{"compound": "O4 Ti1 Zn2", "space_group": "C2, no. 5", "method": "r²SCAN", "electron occupation of the 3d subshell per zinc atom": 9.9, "DOS-weighted average of E − E_VBM over occupied Zn 3d states [eV]": -4.48, "electron occupation of the 3d subshell per titanium atom": 1.9, "DOS-weighted average of E − E_VBM over occupied Ti 3d states [eV]": -3.65, "electron occupation of the 2p subshell per oxygen atom": 5.1, "DOS-weighted average of E − E_VBM over occupied O 2p states [eV]": -2.90}
{"compound": "Sr2ZrF8", "space_group": "I-42m", "method": "r²SCAN", "mass per unit volume [g/cc]": 4.05}